First-principles data

Compound & Symmetry & System & Method & Remark & Result \\
\hline
Zr(CH3O)(MeCp)2(CH2) adsorbed on Si-terminated ZrSi2(021) (axes c < a < b) & - & - & RPBE//rev-vdW-DF2 & the same calculation in rev-vdW-DF2 missed its lab check & formation energy taking Zr(s), CH$_4$(g), H$_2$O(g) and H$_2$(g) as the reference states 13.54 eV \\
β-Ga2O3 & C2/m & N on O's site next to a vacancy of Ga, on the Ga site with 4 O neighbours at a mean 1.84 Å and the O site with 3 Ga neighbours at a mean 1.91 Å, net spin 1 μB at charge +3 and 0 μB at charge +2, in a metastable form at charge +2 & HISS + one-dimensional multiphonon theory with HSE06 coupling & one charge is never the lowest (negative U); the same atoms are lower as another defect; it has rearranged away from the named sites; near or past the s-wave limit, so it only shows fast capture; such values missed their lab check badly, and real capture can be far faster & electron capture cross section by direct multiphonon emission at room temperature for the defect in charge state +3 4e-13 cm² \\
ZrO$_2$(-111) (monoclinic, clean surface) & - & band of the Si-O stretch of O bonded to Si and two Zr (mixed with the skeletal bend at Si bonded to three C and O; one mode per cell) at the reacting site after the step SiMe3(NMe2) → SiMe3* + NMe2*, 1.3 nm² cell & PBEsol & such values missed their lab check in r2SCAN+rVV10; the product may have lower forms & ω$_{harm}$ 862 cm⁻¹ \\
an adlayer of SiF on Si/Ti-terminated Ti5Si3(0001) & - & 1.44 nm² cell & RPBE//rev-vdW-DF2 & not checked against measurements; a forced packing, past saturation; the program warned about an electronic state & adlayer formation energy per adsorbate at 15.3 nm⁻², from HF(g), SiH$_4$(g) and H$_2$(g) -0.53 eV \\
AlH(dmap) adsorbed on Al-terminated NiAl(100) & - & dmap: 1-dimethylamino-2-propoxide & rev-vdW-DF2 & - & C–O bond length in the adsorbate 1.44 Å; Al–N bond length in the adsorbate 2.08 Å; length of the longest C-N bond within the adsorbed species 1.49 Å; Al–H bond length in the adsorbate 1.82 Å \\
Pd$_2$Si & #189 & Fe2P-type structure, in shear on (11-20) along [0001], other stresses relaxed & r2SCAN & this method missed its lab check & theoretical strength in shear τ$_{th}$ (first local maximum of the Cauchy stress) 11.8 GPa; theoretical strength as a fraction of the shear modulus (τ$_{th}$/μ) 0.114 \\
aniline adsorbed on Ge(111), with one Cl on each top Ge atom & - & coverage 0.80 per nm², intact & RPBE-D3//r2SCAN+rVV10 & not checked against measurements & energy of adsorption, negative when adsorption is favorable -0.39 eV \\
single Zn atom adsorbed at an A-type, square-microfaceted step of Au(111) & - & - & transition-state theory on RPBE with r2SCAN+rVV10's prefactor & the same calculation in r2SCAN+rVV10 missed its lab check on barriers; only a scale, as the barrier is under 3 kT & intralayer hop rate per path on the terrace, 100 °C 1.2e+11 s⁻¹; intralayer hop rate per path on the terrace, 250 °C 2.7e+11 s⁻¹; intralayer hop rate per path on the terrace, 400 °C 4.2e+11 s⁻¹ \\
SiO2 on GaN(1-100) & - & Ga atom (bonded to 1 O at 1.81 Å and 3 N at 1.85 to 2.00 Å; 1.8 Å from the defect's centre; 0.8 Å into the GaN from the interface) at an N dangling bond (backed by three Ga) (charge -1; 0.8 Å into the GaN from the interface) in a stack & HSE06 ΔSCF & atoms' shifts narrowly missed their lab check; one small model of the interface & Ga 2p core-level shift (CLS) from the mean binding energy inside the GaN in the absence of the defect -1.10 eV \\
Ru(0001)-(2×2) with 0.25 ML of O in hcp sites & - & C atom (in a molecule with no bond to the surface; bonded to 3 H and O) of intact adsorbed SiMe3(OMe), coverage 0.99 per nm² & PBEsol ΔSCF on r2SCAN+rVV10 geometries & not checked against measurements & core-level C 1s binding-energy shift (relative to C bonded to 3 H and O in gaseous SiMe3(OMe), after adding the adsorbate-free surface's work function) -0.82 eV \\
wurtzite InN & P63mc & As on N's site, neutral, 1e20 defects/cm³ & HSE06 (partly with r2SCAN force constants) + T-matrix and Boltzmann transport & the same calculation in r2SCAN missed its lab check & average phonon-defect relaxation rate 1/τ at 0.5 THz, mass mismatch only 0.0051 ns⁻¹; average phonon-defect relaxation rate 1/τ at 1 THz, mass mismatch only 0.084 ns⁻¹; average phonon-defect relaxation rate 1/τ at 1.5 THz, mass mismatch only 0.47 ns⁻¹; average phonon-defect relaxation rate 1/τ at 2 THz, mass mismatch only 1.8 ns⁻¹; average phonon-defect relaxation rate 1/τ at 3 THz, mass mismatch only 9.6 ns⁻¹; average phonon-defect relaxation rate 1/τ at 4 THz, mass mismatch only 5.4 ns⁻¹ \\
substitutional Y at the Hf site in an amorphous HfO$_2$ stack between TiN(001) electrodes & - & 2.4 Å from the electrode's outer plane at interface 1, at a site bonded to 1 N + 5 O, 8.6×10¹³ per cm² & LAK & one site in one model & defect-induced gain in Bader electrons of the electrode -0.36; charge state of the Y atom by Bader charge partitioning 2.21 e \\